Computed values

Within r2SCAN, Sn-119 Moessbauer spectrometry of Y6SnAs3S2 (C2/m, #12) is found to have a chemical isomer shift of tin relative to SnO2 or CaSnO3 of 1.96 mm/s, a Mössbauer quadrupole splitting of tin of -0.44 mm/s, a principal EFG component Vzz at the Sn site of 5.12 ×10²¹ V/m² and a (Vxx − Vyy)/Vzz at the Sn site of 0.46.

Within r2SCAN, V2CrSi (Ama2) is found to have a DOS(EF) of 0.46 per eV per atom.

Tl2Cr2AsS6 (C2/m, #12) was studied in r2SCAN shifted to the HSE06 gap, where its computed absorption onset relative to the band gap equals 0.17 eV, its energy at which direct absorption first reaches 10 per micrometre equals 2.01 eV, its α at 589 nm (direct transitions only) equals 15 per μm and its theoretical maximum power conversion efficiency of a 0.5 μm thick solar cell from direct absorption equals 24.1 %.

Within r2SCAN, CaRhPd (Imma, #74) is found to have a modulus of elasticity in shear of 50.6 GPa, a Young's modulus of elasticity of 133 GPa, a lateral contraction ratio ν of 0.31, a crystallographic density Dx of 7.62 g/cm^3, an incompressibility K of 119 GPa and an AU of 0.41.

LaSc2Zn3 (P4/mmm, #123) was studied in r2SCAN, where its enthalpy of formation equals -0.35 eV/atom.

Within HSE06, MnTiO4 (I-4m2) is found to have a computed E_gap of 1.63 eV.

Within r2SCAN+rVV10, Cs5As2At (I4/mcm) is found to have an occupation n_6p per At atom of 5.7 and a mean energy of the filled astatine 6p states measured from the valence band edge of -4.26 eV.

Ba2LaAg5O6 (C2/m, #12) was studied in r2SCAN, where its NN Ag–O separation equals 2.03 angstrom, its NN La–O separation equals 2.41 angstrom and its NN Ba–O separation equals 2.69 angstrom.

Within r2SCAN, La3Ir2Sn4 (C2/m, #12) is found to have a total DOS at the Fermi energy calculated with SOC of 0.52 per eV per atom.

Within r2SCAN, La7Ru2Ga2 (Imm2) is found to have a ρ × λ (worst axis) of 93.7 ×10⁻¹⁶ Ω m².

Within r2SCAN+SOC, C10H12La2O16 (P21/c, #14) is found to have a valence-band spin-splitting energy of 0.00 meV, a valence-band spin-splitting coefficient α of 0.00 eV Å, a magnitude of the conduction-band spin splitting of 0.00 meV and a conduction-band spin-splitting constant α of 0.00 eV Å.

La3Te2S (C2/m, #12) was studied in r2SCAN+rVV10, where its enthalpy of formation equals -2.03 eV/atom.